First-principles data

Formula & Symmetry & Theory & Result \\
\hline
AgAu$_3$La & #44 & DFT-HSE06 & electronic DOS in a window of about ±0.4 eV centered on the Fermi energy 0.339 states/eV per atom; maximum zone-centre vibrational frequency of the computational cell 174.5 cm-1 \\
Cr$_2$IrRh & #123 & MS-PBEl & electronic DOS in a window of about ±0.4 eV centered on the Fermi energy 0.925 states/eV per atom \\
Ge$_2$SeTe$_3$Y$_6$ & #5 & DFT-r2SCAN & electronic DOS in a window of about ±0.4 eV centered on the Fermi energy 0.323 states/eV per atom; maximum zone-centre vibrational frequency of the computational cell 212.0 cm-1; energy relative to the composition-weighted average of Y$_3$GeTe$_2$ and Y$_3$GeSe$_2$ in their Immm forms 11.34 meV/atom \\
ZrVO4 & Pc & DFT (LDA) & electronic DOS in a window of about ±0.4 eV centered on the Fermi energy 0.385 states/eV per atom; spin polarisation near the Fermi level 93.06 %; maximum atom-resolved spin moment 0.955 μB \\